DFT results

1. (101) face of alpha-cristobalite SiO2 carrying 4.9 hydroxyls per square nanometre as single silanols, surface O atom (bonded to Si, and to Al of the adsorbate; 0.3 Å below the adsorbate-free surface's top heavy atom) beside the adsorbed product of the step O-AlEt2* + H2O → O-AlEt(OH)* + C2H6 (earlier: AlEt3 monomer binds at O-H and loses Et as C2H6), adsorbate coverage of 0.61 per nm²: PBEsol ΔSCF on r2SCAN+rVV10 geometries (remark: its lab check passed, but had no case like this; the product may have lower forms) core-level O 1s binding energy (from the vacuum level of the adsorbate-free surface, calibrated to one measured line) 536.77 eV, core-level O 1s binding-energy shift (relative to the substrate's own line) -1.17 eV